According to r²SCAN+rVV10, the MoO2 (010)/Au (001) interface has a work of separation (WoS) of 0.57 J/m2, a work of adhesion Wad (at most 2γ_metal) of 0.57 J/m2, a Young's contact angle of 126 deg and an interface distance d_int of 2.32 Å.